DFT results

compound  system  method  remark  result
polar Pca2₁ orthorhombic HfO2  (001) thin film, -2% epitaxial strain, lowest unconstrained path found for ferroelectric switching of 32 f.u.  LDA  not checked against measurements  energy barrier to polarisation reversal, ΔE_b 34.0 meV per formula unit
Y,Sc-codoped polar orthorhombic (Pca2_1) Hf0.5Zr0.5O2 with Y on 6.25% and Sc on 6.25% of the cation sites and compensating vacancies on 3.12% of the O sites  no applied stress, Hf14Zr14Y2Sc2O62 quasirandom supercell (one configuration), homogeneous reversal via polar-spacer layer interchange  PBEsol  not checked against measurements; the polar phase is strongly distorted  energy barrier to polarisation reversal, ΔE_b 40.4 meV per formula unit; energy of the switched state referenced to the as-built state, dopants staying on the same sites 36.0 meV per formula unit; spontaneous polarization P_s (half the switched charge along c) 36.5 μC/cm²
Pca2_1 HfO2:Mo with 12.5% Mo and 6.25% charge-compensating vacancies, both on the cation sublattice  no applied stress, one quasirandom Hf26Mo4O64 supercell, lowest-energy route found for polarity inversion of 32 f.u., path unconstrained  r²SCAN  not checked against measurements; the path passes a structure below both polar states; the saddle is unconfirmed  energy barrier to polarisation reversal, ΔE_b 8.8 meV per formula unit
B4 GaN with 8.33% As occupancy of the anion site  σ = 0, Ga48N44As4 cell, uniform +P → layered hexagonal → −P switching  PBEsol  not checked against measurements  energy barrier to polarisation reversal, ΔE_b 508.1 meV per formula unit; energy of the switched state referenced to the as-built state, dopants staying on the same sites 0.0 meV per formula unit; spontaneous polarization P_s (half the switched charge along c) 127.3 μC/cm²